Calculated properties

r2SCAN+rVV10 gives Ba2TmInSe5 (Cmc21, #36) an In–Se nearest-neighbor distance of 2.52 Å, a Tm–Se nearest-neighbor distance of 2.71 Å and a Ba–Se nearest-neighbor distance of 3.25 Å.